DFT results

LAK on r²SCAN geometries run on glassy InGaZnO4, In atom (with a share of the trapped electrons; neighbours O at 2.08, 2.13 and 2.15 Å; nearest metal Ga at 2.66 Å; 4.68 Å from the defect) at interstitial H (charge -1; as a hydroxyl; nearest metals Zn at 2.4 Å, Zn at 2.4 Å, Zn at 2.5 Å, In at 2.7 Å and Ga at 2.8 Å) (remark: such values missed their lab check, which had only other elements; a learned potential made the glass; metals trap two of the electrons, and in HSE06 such forms are almost never as stable as charge +1; includes a lasting rearrangement of the glass; the sign means little, as η is near 1) finished: ¹¹⁵In C_Q = -335 MHz, EFG tensor asymmetry = 0.98